Calculated properties

compound, system, functional, remark, ΔH_rxn(298 K) [eV]
reaction Ti(N(CH3)2)4(g) + 4 SiH2I2(g) → TiSi2(s) + 2 SiI4(g) + 2 HN(CH3)2(g) + 2 CH3NCH2(g) + 4 H2(g), -, ωB97M(2) with measured sublimation enthalpies and rev-vdW-DF2's formation energy of the solid, the same calculation in ωB97M-V missed its lab check, 1.61
reaction 1/2 [ScBr3]2(g) + 5/2 SiH3CH3(g) → ScSi(s) + 3/2 SiBr2(g) + 5/2 H2(g) + 5/2 CH4(g), -, ωB97M-V with measured sublimation enthalpies and rev-vdW-DF2's formation energy of the solid, this method missed its lab check, 2.59
reaction MoO2(acac)2(g) + H2(g) → Mo(s) + 6 CO(g) + 4 CH4(g), acac: acetylacetonate, ωB97M(2) with measured sublimation enthalpies, the same calculation in ωB97M-V missed its lab check, 2.99
reaction 2 Ni(PF3)4(g) + 9/4 [AlH(CH3)2]2(g) → Ni2Al3(s) + 3/2 Al(CH3)3(g) + 8 PF3(g) + 9/2 CH4(g), -, ωB97M-V with measured sublimation enthalpies and rev-vdW-DF2's formation energy of the solid, this method missed its lab check, -2.13
reaction Ni(iPr-dad)2(g) + 24 H2O(g) → Ni(s) + 12 CO2(g) + 4 HCN(g) + 38 H2(g), "iPr-dad: 1,4-diisopropyl-1,4-diazabutadiene", ωB97M-V with measured sublimation enthalpies, this method missed its lab check, 17.59
reaction Ir(C2H4)2(acac)(g) + 7 O3(g) → Ir(s) + 9 CO(g) + 15/2 H2(g) + 7 O2(g), acac: acetylacetonate, CCSD(T) with measured sublimation enthalpies, -, -18.77
"reaction of MoBr4(g) with 3 SiH3Cl(g) to give MoSi2(s), SiBr4(g), 3 H2(g) and 3 HCl(g)", -, ωB97M(2) with measured sublimation enthalpies and rev-vdW-DF2's formation energy of the solid, the same calculation in ωB97M-V missed its lab check, -2.41
"deposition of solid W from gaseous W(CO)6 and H2 by W(CO)6 + 18 H2 → W + 6 CH4 + 6 H2O, with all other species gaseous", -, ωB97M-V with measured sublimation enthalpies, this method missed its lab check, -11.11